Calculated properties

DD-PBE0 on HSE06 geometries run on GaN, vacancy-magnesium pair (V_Ga–Mg_Ga), charge -1, spin 3/2, about C1 symmetry, nucleus: Ga with 4 N at 1.93 to 1.95 Å, 5.15 Å from the atom with the most spin (remark: the sign means little, as η is near 1) finished: quadrupole coupling eQVzz/h of ⁶⁹Ga = -8.54 MHz
r2SCAN on HSE06 geometries run on InGaZnO4 (P2/m, monoclinic), oxygen–gallium divacancy (V_O–V_Ga), Ga and Zn ordered in rows, charge 0, spin 1/2, on the O site with 2 Ga and 2 Zn at a mean 1.99 Å, about C1 symmetry, nucleus: Ga with 5 O at 1.87 to 2.17 Å, 1.88 Å from the atom with the most spin (remark: the sign means little, as η is near 1) finished: quadrupole coupling eQVzz/h of ⁶⁹Ga = 6.97 MHz
hybrid DFT (HSE06) run on β-Ga2O3, vacancy on the gallium sublattice, charge +1, spin 1, on the Ga site with 4 O at a mean 1.84 Å, about C1 symmetry, nucleus: Ga with 6 O at 1.91 to 2.17 Å, 4.48 Å from the atom with the most spin (remark: a lower, rearranged state exists; the state is in doubt) finished: quadrupole coupling eQVzz/h of ⁶⁹Ga = 25.2 MHz, field-gradient asymmetry η = 0.41, net spin on the atom (in its Voronoi cell) = -0.001 electrons, net s spin on the atom (in its PAW sphere) = -0.001 electrons, net p spin on the atom (in its PAW sphere) = -0.001 electrons, net d spin on the atom (in its PAW sphere) = 0.001 electrons